{"compound": "rhombohedral BiYLaTe", "space_group": "R3m", "system": "neutral yttrium monovacancy (VY), 52-atom supercell", "method": "r2SCAN", "average outward relaxation of the first-neighbor shell around the defect [Å]": -0.010, "maximum host-atom displacement Δr_max [Å]": 0.056}
{"compound": "tetragonal Al3GaZn4La2", "space_group": "P-4m2", "system": "neutral aluminum monovacancy (VAl) (5-fold site), 30-atom supercell", "method": "r2SCAN", "average outward relaxation of the first-neighbor shell around the defect [Å]": -0.205, "maximum host-atom displacement Δr_max [Å]": 0.256}
{"compound": "TiRuFeGe", "space_group": "F-43m", "system": "neutral Ti vacancy, 32-atom cell", "method": "r2SCAN", "remark": "doubtful", "average outward relaxation of the first-neighbor shell around the defect [Å]": -0.058, "maximum host-atom displacement Δr_max [Å]": 0.123}
{"compound": "Pb4Se3Te", "space_group": "C2/m", "system": "neutral Te-on-Pb antisite (site 1 of 5), 32-atom cell", "method": "HSE06", "average outward relaxation of the first-neighbor shell around the defect [Å]": 0.021, "maximum host-atom displacement Δr_max [Å]": 0.447}
{"compound": "Y3Rh2AuIn3", "space_group": "P31m", "system": "neutral Rh vacancy, 27-atom cell", "method": "r2SCAN", "average outward relaxation of the first-neighbor shell around the defect [Å]": 0.041, "maximum host-atom displacement Δr_max [Å]": 0.083}
{"compound": "orthorhombic Ga8PAs7", "space_group": "Fmm2", "system": "neutral gallium-on-arsenic antisite (GaAs) (site 2 of 3), 32-atom supercell", "method": "r2SCAN", "average outward relaxation of the first-neighbor shell around the defect [Å]": -0.011, "maximum host-atom displacement Δr_max [Å]": 0.033}
{"compound": "trigonal Zn2MgSe2Te", "space_group": "P3m1", "system": "neutral selenium monovacancy (VSe) (site 2 of 4), 48-atom supercell", "method": "HSE06", "average outward relaxation of the first-neighbor shell around the defect [Å]": -0.199, "maximum host-atom displacement Δr_max [Å]": 1.174}
{"compound": "monoclinic AuMgKSe2", "space_group": "P2/c", "system": "neutral potassium monovacancy (VK), 30-atom supercell", "method": "r2SCAN", "average outward relaxation of the first-neighbor shell around the defect [Å]": -0.044, "maximum host-atom displacement Δr_max [Å]": 0.421}
{"compound": "monoclinic Ga3Cu3Se2Te4", "space_group": "Cc", "system": "neutral gallium monovacancy (VGa) (next to 3 Se and 1 Te), 24-atom supercell", "method": "r2SCAN", "average outward relaxation of the first-neighbor shell around the defect [Å]": -0.022, "maximum host-atom displacement Δr_max [Å]": 0.171}
{"compound": "rhombohedral Ag3Mg4", "space_group": "R-3", "system": "neutral silver monovacancy (VAg), 28-atom supercell", "method": "r2SCAN", "remark": "doubtful: the result may have an error that comes from the set-up or the analysis", "average outward relaxation of the first-neighbor shell around the defect [Å]": -0.023}
{"compound": "orthorhombic Cr4FeMgO8", "space_group": "Imm2", "system": "neutral iron-on-chromium antisite (FeCr) (site 2 of 2), 28-atom supercell", "method": "PBEsol", "average outward relaxation of the first-neighbor shell around the defect [Å]": 0.063, "maximum host-atom displacement Δr_max [Å]": 0.075}
{"compound": "trigonal Mo2NbSe2Te4", "space_group": "P3m1", "system": "neutral molybdenum monovacancy (VMo) (site 2 of 2), 36-atom supercell", "method": "r2SCAN+rVV10", "average outward relaxation of the first-neighbor shell around the defect [Å]": -0.064, "maximum host-atom displacement Δr_max [Å]": 0.091}
{"compound": "tetragonal Al5PtCo4", "space_group": "P4/mmm", "system": "neutral cobalt monovacancy (VCo) (site 2 of 2), 40-atom supercell", "method": "r2SCAN", "average outward relaxation of the first-neighbor shell around the defect [Å]": -0.043, "maximum host-atom displacement Δr_max [Å]": 0.104}
{"compound": "rhombohedral Y3Se2", "space_group": "R-3m", "system": "neutral yttrium monovacancy (VY) (3-fold site), 35-atom supercell", "method": "r2SCAN", "average outward relaxation of the first-neighbor shell around the defect [Å]": -0.029, "maximum host-atom displacement Δr_max [Å]": 0.117}
{"compound": "ZrNi12", "space_group": "I4/mmm", "system": "neutral Zr-on-Ni antisite (10-fold site), 26-atom cell", "method": "r2SCAN", "average outward relaxation of the first-neighbor shell around the defect [Å]": 0.098, "maximum host-atom displacement Δr_max [Å]": 0.179}
{"compound": "monoclinic NiHf2Si2", "space_group": "C2/m", "system": "neutral hafnium monovacancy (VHf) (8-fold site), 30-atom supercell", "method": "r2SCAN", "average outward relaxation of the first-neighbor shell around the defect [Å]": -0.015, "maximum host-atom displacement Δr_max [Å]": 0.081}